(110)-oriented germanium in which every top surface atom carries one H atom, etch step (*Ge)(*GeH)2Ge(OH) + H2O(g) + H2O(g) → (*Ge)(*GeH)Ge(OH)2 + *GeH2 + H2O(g) (H2O breaking the Ge-Ge chain bond, with a second H2O as the proton's relay), 1.36 nm² cell; r²SCAN+rVV10 (remark: this method missed its lab check on barriers; a lower path may exist); barrier height ΔE‡ above the adsorbed pre-reaction complex: 2.33 eV; barrier height relative to the separated reactants: 1.44 eV; energy barrier for the back reaction from the adsorbed product complex: 0.90 eV
OH-terminated α-cristobalite SiO₂(101) with 4.9 OH nm⁻² as single silanols, reaction Ga-O-H* + AlMe3 → Ga-O-AlMe2* + CH4 (next cycle's ligand exchange; following O-H* + GaMe3 → O-GaMe2* + CH4 and then O-GaMe2* + H2O → O-GaMe(OH)* + CH4 and then O-GaMe(OH)* + H2O → O-Ga(OH)2* + CH4; the grafted Ga is bonded to one O and one OH of the surface), 1.63 nm² cell; HSE06-D3(BJ)//r²SCAN+rVV10 (remark: r2SCAN+rVV10 missed its lab check on barriers; the starting surface has a lower form); intrinsic activation energy (adsorbed state to transition state): 0.80 eV; E_TS relative to the separated reactants: -0.61 eV; back-reaction barrier from the surface-bound products: 1.53 eV
H-covered Si(001)-2×1 with unrebonded SB steps, reaction Si3H8(g) + H* → SiH3* + Si2H6(g) (exchange with a surface group; the molecule's Si atom gives one of its own H atoms to the leaving group, and takes the surface's) at a surface Si atom at a step's edge, 4.73 nm² cell; HSE06-D3(BJ)//r²SCAN+rVV10 (remark: not checked against measurements); energy barrier from a local minimum to a saddle point, largest along the path: 1.69 eV; backward barrier, largest climb from a minimum to a saddle: 1.73 eV